{"compound": "CaCO3", "space_group": "P21", "method": "r2SCAN", "net magnetic moment μ [Bohr magnetons per atom]": 0.00}
{"compound": "CuIn2GeO6", "space_group": "P2_1/c", "method": "r2SCAN+rVV10", "net magnetic moment μ [Bohr magnetons per atom]": 0.00}
{"compound": "Sr2Al2TiO7", "space_group": "P-42_1m", "method": "r2SCAN", "net magnetic moment μ [Bohr magnetons per atom]": 0.00}
{"compound": "PrZn3MnN4", "space_group": "P3m1", "method": "r2SCAN", "remark": "4f moments left out; the magnetic order is undecided", "net magnetic moment μ [Bohr magnetons per atom]": 0.44}
{"compound": "PaNiAg4", "space_group": "P2/m", "method": "r2SCAN", "remark": "the magnetic order is undecided", "net magnetic moment μ [Bohr magnetons per atom]": 0.02}
{"compound": "Co3Ga2", "space_group": "R-3m", "method": "r2SCAN+rVV10", "remark": "the magnetic order is undecided", "net magnetic moment μ [Bohr magnetons per atom]": 0.68}
{"compound": "Mg3VN2Se2", "space_group": "P2_1/c", "method": "r2SCAN+rVV10", "net magnetic moment μ [Bohr magnetons per atom]": 0.00}
{"compound": "MgAl2SiO6", "space_group": "P-1", "method": "r2SCAN", "net magnetic moment μ [Bohr magnetons per atom]": 0.00}